DFT results

formula & space group & case & theory & remark & substitutional energy [eV] \\
\hline
VCrB2 & Amm2, #38 & Ti substituting for vanadium, sublattice concentration 1/7 & rev-vdW-DF2 & doubtful: it includes the strain energy of another functional's geometry & -0.2 \\